First-principles data

formula, system, theory, remark, initial-state O 1s binding-energy shift (relative to its element's mean in the defect-free film) [eV], initial-state O 1s binding-energy shift (relative to the same atom without the defect) [eV]
non-crystalline In–Ga–Zn oxide with [In]:[Ga]:[Zn] = 2:1:3, "O atom (bonded to 2 Ga and 1 Zn; 3.57 Å from the defect) at interstitial H (charge -1; as a hydroxyl; nearest metals Zn at 2.4 Å, Ga at 2.5 Å, Ga at 2.5 Å, Ga at 2.6 Å and Zn at 3.3 Å)", DFT (r2SCAN), "not checked against measurements; a learned potential made the glass; metals trap two of the electrons, and in HSE06 such forms are almost never as stable as charge +1; includes a lasting rearrangement of the glass; without the cell's charged background, about 0.2 eV higher per unit of positive charge; with the core hole its sign may differ", -0.45, -0.37